Calculated properties

Within DFT (r2SCAN), Hf2TiOs2Au2 (space group I4/mmm) is found to have a calculated density of 16.34 g/cc, an energy above the convex hull of competing phases of 99 meV per atom, a cohesive energy of 6.39 eV atom⁻¹ and a density of states at the Fermi level of 0.37 per eV per atom.
Within hybrid DFT (HSE06), Pb21CoV7O32(PO4)6 (space group R3) is found to have a calculated E$_g$ of 2.58 eV.
CaB3N4H (space group P21/c) was studied in DFT (r2SCAN), where its ⟨γ⟩_Wulff equals 0.82 J/m2, its relative area of the most exposed facet family in the Wulff construction equals 28 %, its flatness of the Wulff polyhedron equals 1.47, its Wulff shape elongation equals 1.36, its sphericity Ψ of the equilibrium particle shape equals 0.80 and its formation energy at a particle size of 5 nm equals -1.118 eV atom⁻¹.
CsAl$_2$SbTe$_2$ (space group P-4m2) was studied in r2SCAN+rVV10, where its calculated density equals 4.60 g/cc, its energy above the convex hull of competing phases equals 41 meV per atom and its cohesive energy equals 3.38 eV atom⁻¹.
Within DFT (r2SCAN), Nb$_2$Ga$_2$GeSi (space group Cmcm) is found to have a formation energy of -0.32 eV atom⁻¹.
Within DFT (r2SCAN), LaNiGe (space group I4$_1$md) is found to have a formation energy of -0.77 eV atom⁻¹.
Within r2SCAN+rVV10, Zr$_2$O$_3$Te (space group P4/nmm) is found to have a modulus of elasticity in shear of 54 GPa and a Young modulus of 134 GPa.
Li$_3$Ga$_2$N$_3$ (space group P3m1) was studied in DFT (r2SCAN), where its atomic volume equals 9.6 A^3/atom.